Relaxed structures from a DFT study of a vacancy of O next to a vacancy of O in HfZrO4 (Pc)

They can include metastable forms and reference structures, such as a clean host or a free molecule. Learned potentials proposed many of the starting structures, and made any amorphous part.

A periodic cell (Hf24O94Zr24), relaxed in HSE06:
142
Lattice="-5.2731 -10.1022 5.0861 -5.25 5.0511 -10.1482 5.2808 -5.0511 -10.1641" pbc="T T T"
Zr -0.143 -1.187 -17.788
O -1.397 -4.889 -16.487
O -1.396 0.178 -16.495
O -0.702 -2.205 -15.973
Hf -2.443 -6.247 -15.227
Hf 0.195 -3.879 -15.229
Hf -2.432 -1.188 -15.232
O -3.808 -5.239 -13.959
O -1.178 -4.891 -13.967
O -3.811 -0.193 -13.964
O -1.177 0.152 -13.971
O -4.545 -7.924 -13.414
O -1.897 -7.245 -13.429
O -4.544 -2.877 -13.42
O 0.717 -2.878 -13.42
O -1.909 -2.196 -13.429
Zr -2.795 -8.924 -12.731
Zr -5.403 -6.252 -12.672
Zr -0.139 -6.226 -12.673
Zr -2.777 -3.872 -12.683
Zr 2.498 -3.861 -12.693
Zr -0.139 -1.191 -12.688
Zr -2.779 1.172 -12.704
O -1.398 -9.913 -11.46
O -4.031 -10.29 -11.449
O -4.036 -5.234 -11.407
O 1.243 -5.23 -11.415
O -1.401 -4.87 -11.413
O 3.89 -4.862 -11.422
O -4.027 -0.181 -11.411
O -1.4 0.194 -11.411
O -3.339 -7.917 -10.889
O -5.976 -7.248 -10.866
O -0.7 -7.236 -10.869
O -3.347 -2.857 -10.877
O 1.929 -2.855 -10.882
O -5.973 -2.198 -10.869
O -0.711 -2.194 -10.881
O -3.37 2.23 -10.931
Hf -2.438 -11.273 -10.174
Hf -5.074 -8.934 -10.15
Hf 0.193 -8.926 -10.16
Hf 2.827 -6.223 -10.155
Hf -2.449 -6.236 -10.147
Hf -5.074 -3.877 -10.127
Hf 0.19 -3.873 -10.146
Hf -2.441 -1.177 -10.144
Hf -5.074 1.179 -10.144
O -3.82 -10.297 -8.901
O -1.195 -9.923 -8.907
O -3.819 -5.231 -8.88
O 1.44 -5.231 -8.889
O -1.189 -4.873 -8.881
O 4.064 -4.87 -8.895
O -3.815 -0.166 -8.886
O -6.453 0.195 -8.876
O -1.181 0.177 -8.879
O -6.455 -4.844 -8.78
O -1.923 -12.283 -8.359
O -7.163 -7.279 -8.377
O -4.536 -2.853 -8.353
O 0.714 -2.864 -8.352
O -4.559 -7.953 -8.342
O 0.706 -7.925 -8.344
O -1.927 -7.236 -8.345
O 3.337 -7.233 -8.35
O -7.188 -2.153 -8.33
O -1.914 -2.182 -8.343
O -4.544 2.184 -8.345
Zr -0.155 -11.286 -7.622
Zr -2.79 -8.923 -7.619
Zr 2.482 -8.923 -7.611
Zr -5.43 -6.25 -7.581
Zr -0.155 -6.242 -7.607
Zr -8.04 -3.895 -7.574
Zr -2.788 -3.862 -7.605
Zr 2.484 -3.87 -7.618
Zr -5.424 -1.184 -7.612
Zr -0.145 -1.184 -7.597
Zr -2.779 1.187 -7.595
O -4.039 -10.285 -6.331
O 1.226 -10.308 -6.339
O -1.41 -9.911 -6.338
O -4.115 -5.189 -6.332
O 1.216 -5.233 -6.342
O -1.438 -4.884 -6.331
O -4.049 -0.187 -6.327
O -1.406 0.184 -6.328
O -0.716 -12.281 -5.81
O -3.363 -7.892 -5.814
O 1.913 -7.921 -5.806
O -5.981 -7.222 -5.768
O -0.716 -7.249 -5.791
O -8.597 -2.92 -5.755
O 1.914 -2.854 -5.811
O -3.333 -2.841 -5.789
O -6.013 -2.254 -5.839
O -0.715 -2.2 -5.802
O -3.347 2.189 -5.787
Hf 0.167 -13.991 -5.124
Hf -2.446 -11.278 -5.065
Hf -5.079 -8.928 -5.059
Hf 0.181 -8.937 -5.073
Hf -7.719 -6.244 -5.093
Hf -2.451 -6.242 -5.055
Hf 0.177 -3.878 -5.07
Hf -2.437 -1.169 -5.054
Hf -5.047 -3.838 -5.031
O -9.119 -5.237 -3.884
O -6.468 -4.877 -3.888
O -3.823 -10.273 -3.79
O -1.191 -9.928 -3.791
O -3.814 -5.224 -3.797
O -1.187 -4.883 -3.8
O -3.823 -0.176 -3.797
O -1.185 0.179 -3.8
O -1.93 -12.283 -3.262
O -4.546 -7.915 -3.262
O -1.925 -7.242 -3.262
O 0.708 -2.88 -3.284
O -7.185 -7.23 -3.225
O -4.551 -2.865 -3.238
O -1.925 -2.174 -3.246
Zr -2.783 -8.921 -2.503
Zr -5.423 -6.228 -2.547
Zr -0.148 -6.245 -2.525
Zr -2.768 -3.864 -2.514
Zr -0.117 -1.167 -2.519
O -4.047 -5.236 -1.257
O -4.051 -10.285 -1.218
O -1.417 -9.924 -1.214
O -1.404 -4.864 -1.25
O -3.351 -7.913 -0.702
O -5.977 -7.239 -0.714
O -3.342 -2.86 -0.707
O -0.696 -2.166 -0.697
Hf -2.462 -11.301 0.031
Hf -5.094 -8.907 0.031
Hf -2.456 -6.23 0.022
O -3.841 -5.221 1.273
O -3.834 -10.315 1.359
O -4.569 -7.917 1.823

A periodic cell (Hf24O94Zr24, charge -1, net moment 1 μB), relaxed in HSE06:
142
Lattice="-5.2731 -10.1022 5.0861 -5.25 5.0511 -10.1482 5.2808 -5.0511 -10.1641" pbc="T T T"
Zr 0.001 -1.161 -17.651
O -1.394 -4.866 -16.484
O -1.379 0.173 -16.467
O -0.629 -2.164 -15.871
Hf -2.439 -6.233 -15.208
Hf 0.206 -3.871 -15.178
Hf -2.435 -1.169 -15.213
O -3.81 -5.203 -13.955
O -3.816 -0.178 -13.955
O -1.199 0.186 -13.952
O -1.188 -4.863 -13.947
O -4.532 -7.871 -13.464
O -1.923 -7.221 -13.411
O -4.548 -2.862 -13.411
O 0.693 -2.886 -13.377
O -1.928 -2.175 -13.407
Zr -5.405 -6.229 -12.694
Zr -0.153 -6.247 -12.681
Zr -2.773 -3.864 -12.669
Zr 2.481 -3.88 -12.726
Zr -0.158 -1.178 -12.694
Zr -2.772 1.191 -12.685
Zr -2.804 -8.94 -12.623
O -1.447 -9.968 -11.397
O -4.033 -5.242 -11.403
O 1.228 -5.238 -11.408
O -1.404 -4.877 -11.403
O 3.867 -4.878 -11.421
O -4.034 -0.181 -11.402
O -1.403 0.186 -11.413
O -0.725 -7.268 -10.874
O -5.978 -7.231 -10.891
O -3.343 -2.857 -10.862
O 1.928 -2.855 -10.879
O -5.982 -2.199 -10.87
O -0.71 -2.194 -10.879
O -3.343 2.205 -10.891
O -3.348 -7.941 -10.839
Hf -5.101 -8.932 -10.192
Hf 0.203 -3.873 -10.157
Hf -2.447 -11.37 -10.136
Hf 0.183 -8.932 -10.138
Hf -2.443 -6.234 -10.138
Hf 2.852 -6.232 -10.12
Hf -5.076 -3.87 -10.139
Hf -2.438 -1.168 -10.134
Hf -5.063 1.177 -10.124
O -3.844 -10.298 -8.972
O -1.189 -9.932 -8.881
O -3.813 -5.226 -8.876
O 1.455 -5.232 -8.88
O -6.448 -4.878 -8.882
O -1.18 -4.883 -8.885
O 4.096 -4.856 -8.876
O -3.81 -0.189 -8.861
O -6.445 0.165 -8.874
O -1.153 0.151 -8.9
O -1.918 -12.267 -8.291
O -4.542 -7.923 -8.332
O 0.711 -7.921 -8.341
O -7.183 -7.229 -8.345
O -1.913 -7.238 -8.34
O 3.365 -7.239 -8.328
O -4.557 -2.866 -8.333
O 0.725 -2.876 -8.347
O -7.177 -2.185 -8.335
O -1.913 -2.195 -8.347
O -4.539 2.156 -8.35
Zr -0.143 -11.282 -7.597
Zr -2.793 -8.934 -7.646
Zr 2.504 -8.903 -7.613
Zr -5.405 -6.245 -7.607
Zr -0.141 -6.234 -7.607
Zr -8.049 -3.859 -7.597
Zr -2.783 -3.863 -7.601
Zr 2.508 -3.876 -7.618
Zr -5.4 -1.164 -7.585
Zr -0.148 -1.191 -7.619
Zr -2.796 1.257 -7.58
O -4.042 -10.281 -6.368
O 1.221 -10.276 -6.33
O -1.411 -9.91 -6.34
O -9.307 -5.231 -6.304
O -4.04 -5.226 -6.326
O 1.232 -5.23 -6.338
O -6.67 -4.856 -6.333
O -1.41 -4.866 -6.335
O -4.037 -0.102 -6.319
O -1.401 0.165 -6.344
O -0.706 -12.293 -5.791
O -3.337 -7.911 -5.808
O 1.939 -7.902 -5.798
O -5.976 -7.244 -5.819
O -0.699 -7.23 -5.791
O 1.926 -2.862 -5.801
O -8.611 -2.849 -5.811
O -3.358 -2.828 -5.808
O -5.971 -2.179 -5.777
O -0.718 -2.199 -5.803
Hf 0.174 -13.975 -5.053
Hf -2.447 -11.284 -5.083
Hf -5.081 -8.923 -5.075
Hf 0.187 -8.918 -5.073
Hf -7.707 -6.219 -5.069
Hf -2.451 -6.233 -5.07
Hf -5.084 -3.87 -5.058
Hf 0.183 -3.871 -5.075
Hf -2.45 -1.155 -5.071
O -3.814 -10.274 -3.82
O -1.19 -9.917 -3.813
O -3.818 -5.23 -3.798
O -6.445 -4.885 -3.805
O -1.19 -4.873 -3.804
O -3.866 -0.243 -3.782
O -1.191 0.16 -3.805
O -9.07 -5.248 -3.737
O -1.931 -12.275 -3.267
O -4.547 -7.913 -3.278
O -7.143 -7.262 -3.344
O -1.924 -7.234 -3.269
O 0.706 -2.867 -3.277
O -1.927 -2.19 -3.271
O -4.569 -2.892 -3.243
Zr -2.786 -8.916 -2.539
Zr -5.435 -6.237 -2.538
Zr -0.158 -6.23 -2.526
Zr -2.792 -3.859 -2.514
Zr -0.157 -1.192 -2.514
O -4.04 -10.294 -1.262
O -1.419 -9.904 -1.261
O -1.432 -4.882 -1.253
O -4.082 -5.243 -1.245
O -6.072 -7.331 -0.768
O -3.381 -7.902 -0.73
O -3.356 -2.86 -0.7
O -0.725 -2.213 -0.731
Hf -2.452 -11.278 0.003
Hf -5.09 -8.955 0.005
Hf -2.464 -6.235 0.017
O -3.835 -10.282 1.278
O -3.828 -5.225 1.28
O -4.573 -7.913 1.789

A periodic cell (Hf24O94Zr24, charge -2), relaxed in HSE06:
142
Lattice="-5.2731 -10.1022 5.0861 -5.25 5.0511 -10.1482 5.2808 -5.0511 -10.1641" pbc="T T T"
Zr -0.137 -1.177 -17.775
O -1.4 -4.871 -16.482
O -1.407 0.179 -16.488
O -0.703 -2.206 -15.965
Hf -2.428 -6.253 -15.219
Hf 0.192 -3.89 -15.233
Hf -2.427 -1.186 -15.228
O -3.815 -5.231 -13.973
O -1.183 -4.89 -13.963
O -3.804 -0.182 -13.96
O -1.163 0.111 -13.969
O -4.55 -7.923 -13.412
O -1.927 -7.224 -13.387
O -4.552 -2.873 -13.431
O 0.712 -2.889 -13.419
O -1.914 -2.208 -13.425
Zr -2.808 -8.929 -12.732
Zr -0.139 -6.252 -12.678
Zr -5.409 -6.243 -12.7
Zr -2.781 -3.878 -12.685
Zr 2.498 -3.87 -12.703
Zr -0.135 -1.198 -12.689
Zr -2.781 1.193 -12.691
O -1.408 -9.904 -11.455
O -4.045 -10.27 -11.432
O -4.04 -5.24 -11.425
O 1.239 -5.233 -11.417
O -1.406 -4.866 -11.41
O 3.871 -4.862 -11.411
O -4.036 -0.199 -11.407
O -1.396 0.189 -11.412
O -3.336 -7.914 -10.865
O -5.978 -7.25 -10.937
O -0.692 -7.228 -10.851
O -3.344 -2.856 -10.888
O 1.929 -2.854 -10.892
O -5.965 -2.199 -10.871
O -0.71 -2.196 -10.881
O -3.353 2.18 -10.876
Hf -2.445 -11.263 -10.169
Hf 0.194 -8.928 -10.167
Hf 2.831 -6.228 -10.151
Hf 0.192 -3.874 -10.156
Hf -5.09 -8.879 -10.096
Hf -2.456 -6.228 -10.142
Hf -5.074 -3.893 -10.126
Hf -2.448 -1.176 -10.146
Hf -5.068 1.175 -10.135
O -3.817 -10.291 -8.89
O -1.192 -9.915 -8.916
O -3.801 -5.183 -8.915
O 1.447 -5.227 -8.889
O -6.49 -4.864 -8.857
O -1.173 -4.872 -8.884
O 4.062 -4.869 -8.886
O -3.816 -0.173 -8.882
O -6.45 0.197 -8.863
O -1.181 0.174 -8.88
O -7.13 -7.392 -8.526
O -4.527 -2.857 -8.355
O 0.711 -2.866 -8.363
O -1.908 -2.184 -8.351
O -1.938 -12.273 -8.347
O -4.548 -7.93 -8.312
O 0.71 -7.923 -8.343
O -1.919 -7.214 -8.332
O 3.334 -7.226 -8.341
O -7.16 -2.163 -8.32
O -4.56 2.176 -8.316
Zr -0.147 -11.29 -7.647
Zr -2.815 -8.888 -7.617
Zr 2.491 -8.925 -7.616
Zr -0.138 -6.235 -7.611
Zr -2.774 -3.88 -7.618
Zr 2.49 -3.861 -7.617
Zr -5.438 -1.213 -7.596
Zr -0.146 -1.185 -7.6
Zr -2.782 1.19 -7.589
Zr -5.588 -6.155 -7.487
Zr -8.034 -4.003 -7.466
O -1.404 -9.903 -6.352
O -4.041 -10.291 -6.334
O 1.236 -10.321 -6.349
O -3.983 -5.259 -6.341
O 1.231 -5.239 -6.337
O -1.383 -4.857 -6.335
O -4.043 -0.183 -6.322
O -1.407 0.18 -6.325
O -0.705 -12.276 -5.823
O -3.342 -7.926 -5.765
O 1.913 -7.923 -5.808
O -0.711 -7.243 -5.8
O -3.333 -2.85 -5.809
O 1.895 -2.843 -5.847
O -0.712 -2.193 -5.796
O -3.352 2.193 -5.77
O -6.001 -7.228 -5.735
O -8.571 -2.96 -5.698
O -5.966 -2.174 -5.747
Hf 0.15 -13.986 -5.123
Hf -2.445 -11.265 -5.092
Hf -5.08 -8.929 -5.057
Hf 0.182 -8.939 -5.093
Hf -7.725 -6.193 -5.138
Hf -2.445 -6.223 -5.081
Hf -5.053 -3.903 -5.115
Hf 0.189 -3.87 -5.064
Hf -2.438 -1.181 -5.051
O -9.136 -5.245 -3.877
O -6.49 -4.87 -3.874
O -3.827 -10.281 -3.806
O -1.199 -9.92 -3.82
O -3.832 -5.235 -3.811
O -1.194 -4.88 -3.805
O -3.828 -0.186 -3.798
O -1.193 0.198 -3.792
O -1.934 -12.282 -3.299
O -4.56 -7.925 -3.255
O -1.93 -7.231 -3.26
O 0.714 -2.876 -3.265
O -7.186 -7.238 -3.176
O -4.576 -2.887 -3.207
O -1.929 -2.179 -3.246
Zr -2.791 -8.911 -2.526
Zr -5.444 -6.228 -2.547
Zr -0.159 -6.244 -2.522
Zr -2.789 -3.867 -2.524
Zr -0.082 -1.131 -2.492
O -1.413 -9.916 -1.258
O -4.059 -5.233 -1.262
O -4.05 -10.275 -1.248
O -1.413 -4.864 -1.243
O -3.345 -7.909 -0.726
O -5.977 -7.226 -0.692
O -3.332 -2.861 -0.701
O -0.676 -2.149 -0.671
Hf -2.457 -11.284 0.005
Hf -5.075 -8.905 0.039
Hf -2.444 -6.259 0.053
O -3.855 -10.326 1.305
O -3.834 -5.206 1.265
O -4.558 -7.882 1.785

A periodic cell (Hf24O94Zr24, charge -2), relaxed in HSE06:
142
Lattice="-5.2731 -10.1022 5.0861 -5.25 5.0511 -10.1482 5.2808 -5.0511 -10.1641" pbc="T T T"
Zr 0.049 -1.173 -17.617
O -1.39 -4.863 -16.478
O -1.375 0.177 -16.468
O -0.611 -2.152 -15.842
Hf -2.431 -6.237 -15.207
Hf -2.432 -1.165 -15.218
Hf 0.201 -3.872 -15.137
O -3.818 -0.183 -13.962
O -1.209 0.19 -13.951
O -3.799 -5.203 -13.947
O -1.195 -4.876 -13.928
O -4.525 -7.88 -13.462
O -1.924 -7.24 -13.41
O -4.547 -2.862 -13.402
O -1.935 -2.179 -13.417
O 0.674 -2.9 -13.333
Zr 2.476 -3.884 -12.752
Zr -0.156 -6.262 -12.672
Zr -5.394 -6.234 -12.696
Zr -2.773 -3.858 -12.652
Zr -0.18 -1.181 -12.673
Zr -2.777 1.188 -12.692
Zr -2.797 -8.967 -12.616
O -1.421 -9.966 -11.381
O -4.036 -5.242 -11.397
O 1.228 -5.246 -11.405
O -1.41 -4.892 -11.397
O 3.865 -4.885 -11.426
O -4.037 -0.165 -11.415
O -1.421 0.187 -11.419
O -0.723 -7.273 -10.861
O -5.975 -7.226 -10.892
O -3.35 -2.851 -10.851
O 1.936 -2.86 -10.878
O -5.998 -2.209 -10.875
O -0.725 -2.22 -10.898
O -3.354 2.221 -10.918
O -3.346 -7.946 -10.839
Hf -5.109 -8.927 -10.19
Hf 0.206 -3.878 -10.168
Hf -2.503 -11.368 -10.127
Hf 0.179 -8.947 -10.138
Hf -2.442 -6.242 -10.133
Hf 2.866 -6.243 -10.115
Hf -5.074 -3.863 -10.132
Hf -2.445 -1.144 -10.089
Hf -5.019 1.164 -10.076
O -3.868 -10.301 -8.96
O -1.058 0.042 -8.957
O -1.193 -9.937 -8.874
O -3.812 -5.232 -8.877
O 1.46 -5.248 -8.88
O -6.458 -4.876 -8.889
O -1.174 -4.894 -8.886
O 4.097 -4.854 -8.88
O -3.868 -0.256 -8.883
O -6.465 0.182 -8.87
O -7.186 -7.228 -8.36
O 0.737 -2.89 -8.363
O -1.916 -12.262 -8.278
O -4.537 -7.919 -8.341
O 0.712 -7.928 -8.335
O -1.913 -7.245 -8.333
O 3.378 -7.243 -8.318
O -4.574 -2.89 -8.309
O -7.176 -2.182 -8.341
O -1.913 -2.224 -8.337
O -4.5 2.145 -8.3
Zr -0.147 -11.283 -7.591
Zr -2.8 -8.937 -7.636
Zr 2.509 -8.904 -7.614
Zr -5.405 -6.241 -7.62
Zr -0.137 -6.239 -7.611
Zr -8.053 -3.851 -7.61
Zr -2.787 -3.869 -7.596
Zr 2.517 -3.889 -7.63
Zr -0.138 -1.208 -7.625
Zr -5.369 -1.131 -7.596
Zr -2.769 1.555 -7.236
O -4.055 -10.281 -6.357
O -1.373 0.133 -6.355
O 1.223 -10.273 -6.325
O -1.414 -9.912 -6.333
O -9.31 -5.222 -6.323
O -4.042 -5.228 -6.324
O 1.236 -5.233 -6.345
O -1.411 -4.876 -6.335
O -6.667 -4.847 -6.342
O -4.031 -0.058 -6.311
O -5.966 -7.249 -5.87
O -0.695 -12.294 -5.784
O -3.327 -7.912 -5.814
O 1.949 -7.901 -5.794
O -0.69 -7.233 -5.789
O 1.926 -2.864 -5.814
O -8.61 -2.843 -5.828
O -3.362 -2.822 -5.803
O -5.959 -2.167 -5.763
O -0.726 -2.215 -5.798
Hf 0.176 -13.987 -5.054
Hf -2.443 -11.291 -5.08
Hf -5.093 -8.921 -5.062
Hf 0.196 -8.918 -5.067
Hf -7.695 -6.229 -5.091
Hf -2.45 -6.238 -5.072
Hf -5.083 -3.861 -5.062
Hf 0.181 -3.874 -5.082
Hf -2.453 -1.14 -5.081
O -3.766 -10.265 -3.814
O -1.167 -9.923 -3.81
O -9.063 -5.247 -3.761
O -3.818 -5.236 -3.8
O -6.449 -4.884 -3.806
O -1.19 -4.873 -3.804
O -3.885 -0.282 -3.765
O -1.19 0.147 -3.803
O -7.063 -7.312 -3.467
O -1.922 -12.279 -3.264
O -4.524 -7.909 -3.288
O -1.914 -7.236 -3.276
O 0.705 -2.867 -3.294
O -1.934 -2.197 -3.264
O -4.576 -2.914 -3.229
Zr -5.451 -6.238 -2.565
Zr -2.774 -8.914 -2.542
Zr -0.157 -6.222 -2.521
Zr -2.791 -3.865 -2.509
Zr -0.162 -1.208 -2.505
O -4.033 -10.3 -1.265
O -1.419 -9.904 -1.261
O -1.438 -4.894 -1.251
O -4.091 -5.264 -1.241
O -6.227 -7.434 -0.898
O -3.425 -7.889 -0.739
O -3.355 -2.873 -0.694
O -0.717 -2.224 -0.716
Hf -2.455 -11.28 -0.006
Hf -5.101 -8.979 -0.014
Hf -2.47 -6.234 0.018
O -3.843 -10.278 1.264
O -3.836 -5.229 1.283
O -4.585 -7.904 1.756
